Calculated properties

When a C atom (in C6H18N3Ti; bonded to 3 H and N; one of 6 alike) of the adsorbed product of the step Si-H* + Ti(NMe2)4 → Si-Ti(NMe2)3* + HNMe2 on hydrogen-passivated Si0.5Ge0.5(100)-2×1 surface (one H on each dimer atom) (at a coverage of 0.82/nm²) is calculated with r2SCAN+rVV10 (remark: one random arrangement of the alloy; the product may have lower forms), the C–H bond length is 1.10 angstrom, the C–N bond length is 1.44 angstrom and the vertical position with respect to the top non-H surface atom prior to adsorption is 2.0 angstrom. When a C atom (in a molecule with no bond to the surface; bonded to H, C and N; C-C 1.37 Å, C-N 1.37 Å) of intact adsorbed imidazole on OH/H-terminated Si(100)-(2×1) (one of each per dimer, all OH on the same side of the dimer row) (at a coverage of 0.85/nm²) is calculated with r2SCAN+rVV10 (remark: the surface is metastable, as it has a lower form), the C–H bond length is 1.08 angstrom and the vertical position with respect to the top non-H surface atom prior to adsorption is 2.7 angstrom. When a C atom (in a molecule with no bond to the surface; bonded to H, O and C) of intact adsorbed butanal on α-cristobalite SiO2(101) with 2.4 OSiMe3 and 2.4 OH per nm² (coverage 0.61 per nm²) is calculated with r2SCAN+rVV10 (remark: one of several forms of this termination; at best metastable, as a reacted form is lower), the C–H bond length is 1.10 angstrom, the C–O bond length is 1.22 angstrom, the bond distance R(C–C) is 1.49 angstrom and the vertical position with respect to the top non-H surface atom prior to adsorption is -1.3 angstrom.